| crystal | system | method | remark | isotropic hyperfine interaction with the indium-115 nucleus [MHz] | ¹¹⁵In HFCC (smallest-magnitude principal component) [MHz] | principal hyperfine parameter Aii of ¹¹⁵In (second largest in magnitude) [MHz] | principal value of A(¹¹⁵In) with the largest magnitude [MHz] |
|---|---|---|---|---|---|---|---|
| a-InGaZnO4 at a low density of 5.53 g/cm³ | In atom (neighbours O at 2.11, 2.11, 2.22, 2.23 and 2.26 Å; nearest metal Ga at 2.95 Å; 2.41 Å from the defect) at an O vacancy (charge +1; the missing O was bonded to 2 In and 1 Ga; nearest metals Ga at 1.8 Å, In at 2.4 Å, In at 3.0 Å, Zn at 3.1 Å and In at 3.4 Å) | r²SCAN | not checked against measurements; a learned potential made the glass; it may ionize in a larger cell; this method's Ga and In couplings were 30 to 70% too small in two measured radicals; the isotropic part lacks core polarization; this form is never the stable one in HSE06 | 225 | 221 | 221 | 234 |